Computed values

Q: What does r2SCAN+rVV10//rev-vdW-DF2 give for the reaction BHI* → BI* + H* on Mo(321) (remark: the same calculation in rev-vdW-DF2 missed its lab check; a lower path, on which other bonds change too, may exist; further bonds break past the saddle)?
A: The intrinsic activation energy of the surface step, from the adsorbed reactant is 0.70 eV.

Task: estimate the optB88-vdW//rev-vdW-DF2 result for the reaction RuCp(CO)* → Ru(Cp)* + CO* on Ru(0001) (remark: the same calculation in rev-vdW-DF2 missed its lab check).
Answer: intrinsic activation energy of the surface step, from the adsorbed reactant 0.20 eV

Task: estimate the RPBE//rev-vdW-DF2 result for splitting of chemisorbed SiBrI2 into adsorbed SiI2 and a bromine adatom on Si-terminated MoSi2(112) with the tetragonal structure (remark: the surface itself rearranges).
Answer: intrinsic activation energy of the surface step, from the adsorbed reactant 0.46 eV

Task: estimate the rev-vdW-DF2 result for the reaction Ir(acac)3* → Ir(CH3C(O)CC(CH3)O)(acac)2* + H* on Ir(111) precovered with 5.0 O per nm² (1.61 nm² cell, acac: acetylacetonate) (remark: this method missed its lab check on clean surfaces' barriers).
Answer: intrinsic activation energy of the surface step, from the adsorbed reactant 0.67 eV and change in transition-state energy from the clean surface, with both energies relative to the gas 0.74 eV

Q: What does optB88-vdW//rev-vdW-DF2 give for the reaction Rh(cod)(Cp)* → Rh(cyclo[CH2CH2CHCHCH2CHCHCH])(Cp)* + H* on Rh(111) precovered with 5.1 O per nm² (1.57 nm² cell, cod: 1,5-cyclooctadiene) (remark: the same calculation in rev-vdW-DF2 missed its lab check on clean surfaces' barriers)?
A: The intrinsic activation energy of the surface step, from the adsorbed reactant is 0.60 eV and the change in transition-state energy from the clean surface, with both energies relative to the gas is -0.18 eV.

Task: estimate the rev-vdW-DF2 result for SiCl2F2_ad → SiCl2F_ad + F_ad on TiSi2(021) (C49 phase, Si termination, axes b > c > a) (remark: this method missed its lab check).
Answer: intrinsic activation energy of the surface step, from the adsorbed reactant 0.85 eV and apparent activation energy relative to the gas-phase reactant 0.55 eV